Relaxed structures from a DFT study of Li on Al's site in Ga3AlP4 (P-43m)

They can include metastable forms and reference structures, such as a clean host or a free molecule. Learned potentials proposed many of the starting structures, and made any amorphous part.

A periodic cell (Al5Ga18LiP24, charge +2), relaxed in DD-RSH-CAM:
48
Lattice="-5.4595 -5.4595 5.4595 -5.4595 5.4595 5.4595 -5.4595 0 -10.9189" pbc="T T T"
P -6.765 -1.307 -9.597
Ga -8.156 -0.046 -8.054
P -6.835 1.41 -6.737
P -9.43 -1.488 -6.57
Al -5.4 0.024 -5.46
Al -10.831 0.032 -5.403
P -10.886 -5.374 -5.335
Ga -8.191 2.822 -5.327
Ga -8.126 -3.009 -5.016
P -6.721 -1.333 -4.061
P -12.269 -1.3 -4.04
P -9.523 1.405 -4.021
Ga -2.798 0.112 -2.793
Ga -5.36 -2.665 -2.68
Ga -8.066 0.064 -2.732
Ga -10.817 2.843 -2.664
Ga -13.612 0.11 -2.604
Ga -11.069 -2.45 -2.428
P -9.441 4.366 -1.511
P -9.394 -1.309 -1.324
P -4.02 -1.304 -1.297
P -6.763 1.429 -1.314
P -12.215 1.463 -1.285
P -15.105 -1.259 -1.246
Ga -8.171 2.87 -0.069
Ga -8.065 -2.718 0.049
Al -10.816 0.064 0
Al -5.437 0.027 0.058
P -9.575 -3.981 1.356
P -12.232 -1.229 1.37
P -4.016 1.317 1.438
P -9.478 1.459 1.352
P -6.793 4.146 1.401
P -6.746 -1.354 1.466
Ga -13.597 0.45 2.431
Ga -8.144 0.065 2.738
Ga -5.387 2.69 2.693
Ga -10.909 -2.621 2.776
Ga -5.368 -2.684 2.88
P -9.464 -1.338 4.147
P -12.185 1.412 4.112
Li -6.863 4.102 4.087
P -6.756 -4.171 4.193
P -6.77 1.394 4.157
Ga -8.142 -2.738 5.548
Al -10.877 0.013 5.476
Ga -8.238 2.662 5.568
P -9.573 1.362 6.926

A periodic cell (Al5Ga18LiP24, charge +1, net moment 3 μB), relaxed in DD-RSH-CAM:
48
Lattice="-5.4595 -5.4595 5.4595 -5.4595 5.4595 5.4595 -5.4595 0 -10.9189" pbc="T T T"
P -6.807 1.367 -6.824
Ga -8.178 -2.708 -5.472
Al -5.449 0.006 -5.455
Ga -8.168 2.726 -5.431
Li -10.922 5.365 -5.428
P -9.517 -4.041 -4.065
P -6.815 -1.346 -4.1
P -9.549 1.362 -4.098
Ga -10.931 -2.71 -2.734
Ga -5.466 -2.726 -2.738
Ga -8.182 0.002 -2.729
Ga -2.729 0.003 -2.729
Ga -10.871 2.72 -2.707
P -6.823 -4.083 -1.362
P -4.109 -1.35 -1.374
P -9.554 -1.349 -1.36
P -12.281 1.367 -1.356
P -6.818 1.368 -1.364
P -9.548 4.114 -1.357
Ga -8.189 -2.72 -0.003
Al -10.913 0.005 0.007
Al -5.466 0.004 -0.008
Ga -8.19 2.727 -0.005
P -9.555 -4.083 1.356
P -12.269 -1.352 1.367
P -6.823 -1.352 1.357
P -9.558 1.371 1.361
P -4.1 1.37 1.353
P -6.835 4.112 1.352
P -1.485 -1.471 1.479
Ga -10.914 -2.729 2.731
Ga -5.45 -2.715 2.73
Ga -13.644 -0.003 2.725
Ga -8.197 -0.002 2.723
Ga -5.504 2.729 2.706
Ga -2.762 0.036 2.756
P -6.843 -4.057 4.071
P -9.563 -1.35 4.093
P -4.111 -1.354 4.113
P -6.831 1.362 4.089
Ga -8.219 2.718 5.417
Ga -8.193 -2.716 5.46
Al -10.931 0 5.45
Al -5.465 0.021 5.46
P -6.817 -1.354 6.806
P -9.577 1.364 6.82
Ga -8.167 0.035 8.162
P -9.463 -1.441 9.459

A periodic cell (Al5Ga18LiP24, net moment 2 μB), relaxed in DD-RSH-CAM:
48
Lattice="-5.4595 -5.4595 5.4595 -5.4595 5.4595 5.4595 -5.4595 0 -10.9189" pbc="T T T"
P -6.843 1.343 -6.816
Li -10.898 -5.408 -5.471
Ga -8.154 -2.72 -5.518
Al -5.457 -0.004 -5.479
Ga -8.223 2.756 -5.505
P -6.815 -1.362 -4.102
P -9.565 1.382 -4.11
P -4.103 1.357 -4.108
P -9.428 -3.983 -3.971
Ga -2.76 -0.059 -2.756
Ga -8.203 0.009 -2.755
Ga -10.952 2.76 -2.77
Ga -10.971 -2.723 -2.702
Ga -13.648 -0.045 -2.724
Ga -5.462 2.722 -2.731
P -9.556 -1.355 -1.363
P -15.023 -1.304 -1.351
P -12.267 1.346 -1.387
P -6.823 1.344 -1.369
P -9.564 4.071 -1.361
P -4.106 -1.386 -1.35
Ga -8.192 -2.731 -0.004
Al -10.928 0.003 0.007
Al -5.455 -0.003 -0.002
Ga -8.188 2.711 -0.001
P -12.278 -1.385 1.35
P -1.362 -1.3 1.349
P -6.827 -1.366 1.367
P -9.554 1.347 1.368
P -4.115 1.349 1.382
P -6.816 4.075 1.359
Ga -5.405 -2.733 2.707
Ga -2.735 -0.034 2.721
Ga -10.918 2.722 2.727
Ga -13.622 -0.059 2.755
Ga -8.175 0.01 2.752
Ga -5.423 2.761 2.766
P -6.953 -3.996 3.983
P -9.569 -1.356 4.097
P -4.113 -1.359 4.11
P -12.279 1.36 4.103
P -6.813 1.381 4.109
Ga -8.232 -2.718 5.503
Al -10.926 -0.001 5.475
Al -5.464 0.009 5.463
Ga -8.157 2.755 5.496
P -6.813 -1.365 6.807
P -9.537 1.341 6.815

A periodic cell (Al5Ga18LiP24, charge -1, net moment 1 μB), relaxed in DD-RSH-CAM with forces of up to 0.19 eV/Å left:
48
Lattice="-5.4595 -5.4595 5.4595 -5.4595 5.4595 5.4595 -5.4595 0 -10.9189" pbc="T T T"
P -6.849 -1.369 -9.485
P -6.818 1.348 -6.835
Ga -8.218 -2.766 -5.468
Al -5.464 -0.011 -5.487
Ga -8.193 2.753 -5.517
P -6.83 -1.37 -4.116
P -9.55 1.383 -4.119
P -4.12 1.361 -4.132
P -9.535 -4.111 -4.049
Ga -10.916 -2.743 -2.751
Ga -8.196 0.006 -2.753
Ga -5.458 -2.72 -2.731
Ga -2.718 0.058 -2.737
Ga -10.922 2.73 -2.727
P -4.078 -1.357 -1.386
P -14.995 -1.33 -1.362
P -9.564 -1.347 -1.369
P -12.285 1.341 -1.367
P -6.816 1.363 -1.382
P -9.54 4.088 -1.363
P -6.807 -4.087 -1.344
Ga -8.195 -2.714 -0.006
Al -10.919 0.006 0.01
Al -5.445 0.003 -0.027
Ga -8.17 2.733 0.002
P -6.814 -1.339 1.337
P -4.093 1.362 1.331
P -12.285 -1.364 1.354
P -9.549 1.369 1.364
P -6.82 4.103 1.375
Ga -5.51 -2.754 2.736
Ga -10.91 -2.717 2.715
Ga -13.631 0.009 2.739
Ga -8.176 0.007 2.735
Ga -2.755 -0.007 2.734
Ga -5.402 2.764 2.735
P -6.821 -4.117 4.095
P -4.128 -1.379 4.101
P -9.57 -1.338 4.098
P -6.806 1.394 4.086
Ga -8.171 -2.747 5.399
Al -5.459 0.015 5.448
Li -5.483 5.442 5.445
Al -10.914 0.008 5.48
Ga -8.169 2.755 5.476
P -6.802 -1.373 6.777
P -9.552 1.362 6.836
Ga -8.178 -0.052 8.175

A periodic cell (Al5Ga18LiP24, charge -2), relaxed in DD-RSH-CAM with forces of up to 0.10 eV/Å left:
48
Lattice="-5.4595 -5.4595 5.4595 -5.4595 5.4595 5.4595 -5.4595 0 -10.9189" pbc="T T T"
P -6.813 1.343 -6.853
Li -10.921 -5.45 -5.455
Al -5.452 0.006 -5.493
Ga -8.204 2.734 -5.53
Ga -8.213 -2.742 -5.416
P -9.568 -4.096 -4.105
P -6.801 -1.337 -4.105
P -9.564 1.384 -4.104
P -4.11 1.366 -4.118
Ga -10.877 -2.741 -2.751
Ga -5.459 -2.711 -2.718
Ga -13.667 -0.066 -2.705
Ga -8.202 0.01 -2.745
Ga -2.704 0.059 -2.713
Ga -10.988 2.73 -2.74
P -4.067 -1.364 -1.368
P -6.822 1.369 -1.373
P -9.556 4.089 -1.385
P -6.812 -4.093 -1.342
P -9.568 -1.33 -1.343
P -12.301 1.343 -1.338
Ga -8.191 -2.709 -0.001
Al -10.941 0.007 0.025
Al -5.438 0.007 -0.026
Ga -8.19 2.745 -0.003
P -6.812 -1.329 1.34
P -4.079 1.345 1.336
P -12.312 -1.364 1.365
P -9.557 1.37 1.371
P -6.826 4.087 1.384
Ga -10.922 -2.711 2.715
Ga -5.502 -2.74 2.747
Ga -2.715 -0.067 2.702
Ga -8.179 0.009 2.743
Ga -13.675 0.058 2.711
Ga -5.392 2.732 2.738
P -6.807 -4.097 4.101
P -4.111 -1.367 4.109
P -9.579 -1.338 4.104
P -6.817 1.384 4.102
P -4.12 4.102 4.114
Ga -8.165 -2.744 5.41
Al -10.931 0.005 5.491
Al -5.461 0.001 5.459
Ga -8.177 2.733 5.525
P -6.81 -1.368 6.808
P -9.569 1.342 6.849
P -6.804 4.098 6.805

A periodic cell (Al5Ga18LiP24, charge -1, net moment 1 μB), relaxed in DD-RSH-CAM:
48
Lattice="-5.4595 -5.4595 5.4595 -5.4595 5.4595 5.4595 -5.4595 0 -10.9189" pbc="T T T"
P -6.822 1.358 -6.852
Al -5.462 0.018 -5.471
Ga -8.209 -2.726 -5.414
Ga -8.166 2.703 -5.421
P -9.542 -4.119 -4.12
P -6.81 -1.333 -4.097
P -9.58 1.37 -4.077
Ga -10.875 -2.756 -2.766
Ga -13.617 0.046 -2.752
Ga -5.464 -2.706 -2.713
Ga -8.196 0.007 -2.726
Ga -2.732 0.06 -2.713
Ga -10.978 2.754 -2.728
P -14.888 -1.482 -1.488
P -9.568 -1.35 -1.355
P -4.088 -1.346 -1.354
P -6.828 1.378 -1.36
P -9.568 4.112 -1.371
P -6.81 -4.088 -1.336
P -12.28 1.367 -1.323
Ga -8.189 -2.708 0.005
Al -10.926 0 0.016
Al -5.456 0.02 -0.008
Ga -8.211 2.744 -0.004
P -9.573 -4.081 1.346
P -12.288 -1.346 1.387
P -6.818 -1.327 1.351
P -9.568 1.373 1.373
P -4.078 1.364 1.359
P -6.854 4.11 1.366
Ga -10.919 -2.718 2.733
Ga -2.717 -0.059 2.708
Ga -8.197 0.006 2.737
Ga -13.666 0.056 2.733
Ga -5.51 2.707 2.708
Ga -5.507 -2.725 2.752
P -6.799 -4.115 4.085
P -9.566 -1.35 4.111
P -4.109 -1.36 4.111
P -6.847 1.37 4.121
Ga -8.157 -2.754 5.413
Al -10.926 -0.001 5.48
Al -5.459 0.004 5.458
Ga -8.194 2.754 5.519
Li -5.463 5.451 5.454
P -6.813 -1.372 6.812
P -9.589 1.366 6.833
P -6.806 4.097 6.804

A periodic cell (Al5Ga18LiP24), relaxed in DD-RSH-CAM with forces of up to 0.10 eV/Å left:
48
Lattice="-5.4595 -5.4595 5.4595 -5.4595 5.4595 5.4595 -5.4595 0 -10.9189" pbc="T T T"
P -6.827 1.377 -6.826
Al -5.488 -0.006 -5.477
Ga -8.189 2.793 -5.471
Ga -8.219 -2.776 -5.443
Li -10.897 5.372 -5.441
P -9.53 -4.16 -4.057
P -12.23 -1.394 -4.133
P -6.838 -1.368 -4.106
P -9.559 1.403 -4.115
P -4.125 1.363 -4.126
Ga -13.585 0.006 -2.779
Ga -2.772 -0.004 -2.772
Ga -10.871 -2.762 -2.744
Ga -5.475 -2.732 -2.732
Ga -8.2 0.014 -2.749
Ga -10.905 2.788 -2.744
P -9.554 -1.35 -1.363
P -4.124 -1.35 -1.38
P -12.269 1.38 -1.369
P -6.822 1.359 -1.372
P -9.544 4.113 -1.353
Ga -8.189 -2.722 0.001
Al -10.909 0.012 0.002
Al -5.473 0.005 0
Ga -8.194 2.72 -0.008
P -6.838 4.106 1.342
P -6.819 -1.362 1.375
P -12.264 -1.342 1.379
P -1.472 -1.332 1.441
P -9.554 1.361 1.374
P -4.118 1.378 1.365
Ga -5.475 -2.772 2.748
Ga -10.911 -2.724 2.728
Ga -8.178 0.01 2.747
Ga -5.473 2.783 2.729
Ga -13.617 0.024 2.761
Ga -2.793 0.026 2.776
P -6.877 -4.157 4.042
P -9.539 -1.369 4.107
P -4.138 -1.392 4.137
P -12.256 1.364 4.129
P -6.819 1.4 4.107
Ga -8.16 -2.772 5.454
Al -10.898 -0.003 5.472
Al -5.461 0.036 5.46
Ga -8.198 2.777 5.457
P -9.544 1.365 6.824
P -9.481 -1.326 9.468

A periodic cell (Al5Ga18LiP24), relaxed in DD-RSH-CAM:
48
Lattice="-5.4595 -5.4595 5.4595 -5.4595 5.4595 5.4595 -5.4595 0 -10.9189" pbc="T T T"
P -6.796 1.376 -6.841
Al -10.918 0.019 -5.458
Al -5.46 0.001 -5.471
Ga -8.221 -2.753 -5.418
Ga -8.135 2.737 -5.43
P -9.572 -4.172 -4.132
P -6.822 -1.354 -4.112
P -9.543 1.378 -4.104
Ga -10.859 -2.754 -2.783
Ga -13.596 0.045 -2.779
Ga -5.469 -2.714 -2.732
Ga -8.176 0.006 -2.731
Ga -2.742 0.068 -2.727
Ga -10.859 2.742 -2.703
P -14.875 -1.461 -1.501
P -9.555 -1.349 -1.378
P -4.118 -1.325 -1.379
P -12.274 1.381 -1.355
P -6.82 1.377 -1.36
P -9.528 4.13 -1.363
P -6.8 -4.079 -1.341
Ga -8.191 -2.711 -0.004
Al -10.905 0.004 -0.007
Al -5.48 0.004 0.009
Ga -8.19 2.743 0.001
P -9.578 -4.079 1.339
P -6.829 -1.353 1.376
P -12.265 -1.328 1.381
P -9.563 1.376 1.36
P -4.108 1.383 1.351
P -6.849 4.133 1.362
P -1.511 -1.466 1.503
Ga -10.912 -2.714 2.733
Ga -8.201 0.011 2.729
Ga -13.638 0.069 2.725
Ga -5.518 2.743 2.7
Ga -5.519 -2.753 2.779
Ga -2.785 0.048 2.774
P -6.813 -4.166 4.127
P -9.555 -1.35 4.108
P -4.123 -1.375 4.123
P -6.83 1.378 4.105
Ga -8.158 -2.751 5.414
Ga -8.243 2.737 5.421
Al -10.918 0.003 5.467
Li -5.472 5.348 5.456
P -6.797 -1.374 6.796
P -9.583 1.377 6.839

A periodic cell (Al5Ga18LiP24, charge -1, net moment 1 μB), relaxed in DD-RSH-CAM with forces of up to 0.14 eV/Å left:
48
Lattice="-5.4595 -5.4595 5.4595 -5.4595 5.4595 5.4595 -5.4595 0 -10.9189" pbc="T T T"
P -6.795 1.364 -6.836
Al -5.459 -0.007 -5.482
Ga -8.188 2.753 -5.521
Ga -8.226 -2.761 -5.423
P -9.59 -4.127 -4.095
P -6.817 -1.358 -4.113
P -9.533 1.37 -4.117
P -12.397 3.977 -3.974
Ga -10.875 -2.731 -2.759
Ga -5.456 -2.719 -2.739
Ga -8.181 0.003 -2.74
Ga -2.707 0.062 -2.743
Ga -10.872 2.702 -2.704
P -6.805 -4.083 -1.353
P -9.562 -1.333 -1.359
P -4.08 -1.348 -1.396
P -12.3 1.354 -1.356
P -6.807 1.371 -1.377
P -9.526 4.106 -1.369
Ga -8.19 -2.71 -0.014
Al -10.922 0.012 0.01
Al -5.446 -0.003 -0.024
Ga -8.165 2.743 -0.001
P -9.57 -4.09 1.327
P -6.809 -1.349 1.343
P -4.089 1.362 1.318
P -12.292 -1.351 1.355
P -9.546 1.375 1.357
P -6.809 4.107 1.368
Ga -5.5 -2.75 2.749
Ga -10.912 -2.709 2.709
Ga -8.178 0.005 2.72
Ga -2.757 0.037 2.748
Ga -13.651 0.057 2.707
Ga -5.389 2.753 2.721
P -6.822 -4.116 4.108
P -4.111 -1.373 4.106
P -9.564 -1.335 4.091
P -6.795 1.372 4.069
P -4.117 4.103 4.117
Ga -8.163 -2.73 5.401
Ga -8.203 2.705 5.413
Li -5.474 5.443 5.427
Al -10.917 0.014 5.465
Al -5.462 0.005 5.461
P -6.811 -1.363 6.804
P -9.554 1.358 6.842
Ga -8.202 -0.058 8.203
